DFT results

| Compound | Space group | Case | Functional | Average nearest-neighbor distance ⟨d_NN⟩ [Å] | Film thickness measured between the outermost atomic centers [Å] | Closest atom–atom distance [Å] |
|---|---|---|---|---|---|---|
| (11-20)-oriented RuIr surface | R-3m, #166 | film thickness 8.1 Å | DFT-PBEsol | 2.569 | 6.480 | 2.541 |
| (11-20)-oriented WC-type niobium mononitride surface | P-6m2, #187 | film thickness 8.9 Å | DFT-PBE | 2.160 | 7.217 | 2.059 |